First-principles data

GLLB-SC run on ordered Cd0.6Hg0.4S (space group Imm2) finished: calculated direct gap E_g,dir = 1.163 eV
DFT-PBEsol run on Zr2HfCu3 (space group P4/mmm) finished: near-Fermi-level density of states (DOS, window half-width ≈ 0.2 eV) = 1.361 states/eV per atom
DFT-PBEsol run on Cd4PbS3Te2 (space group Cm) finished: heat of formation = -0.41 eV atom⁻¹
hybrid DFT (HSE06) run on CuAsSe4 (space group I41md) (remark: doubtful: it includes the strain energy of another functional's geometry) finished: heat of formation = 0.29 eV atom⁻¹
optPBE-vdW run on Co2Ag2CuIr (space group C2/m) finished: near-Fermi-level density of states (DOS, window half-width ≈ 0.4 eV) = 0.962 states/eV per atom, spin polarization near E_F = -54.50 %, highest spin magnetic moment among all atomic sites = 1.773 Bohr magnetons
DFT (r2SCAN) run on HfNiSi3 (space group Cmmm) finished: near-Fermi-level density of states (DOS, window half-width ≈ 0.2 eV) = 0.189 states/eV per atom
DFT-PBEsol run on CdInGaGeN4 (space group I-4), -3% uniaxial strain along [100], other dimensions held finished: conduction-band effective mass = 0.10 m₀
DFT (r2SCAN) run on Y4PdAu2Zn (space group R-3m) finished: near-Fermi-level density of states (DOS, window half-width ≈ 0.2 eV) = 0.533 states/eV per atom, G_Hill = 34.51 GPa, E_Hill = 91.51 GPa, elastic stiffness constant C11 = 133.3 GPa, elastic stiffness constant C12 = 66.87 GPa, elastic stiffness constant C13 = 62.30 GPa